RPBE gives θ-CuAl2 with Ge substituted on Al sites at the (112)[1-10] symmetric tilt grain boundary (one segregated atom for every 0.83 nm² of boundary) (remark: not checked against measurements) an impurity segregation energy at the most favourable site with respect to a substitutional lattice site in bulk CuAl2 (negative = exothermic) of 0.03 eV.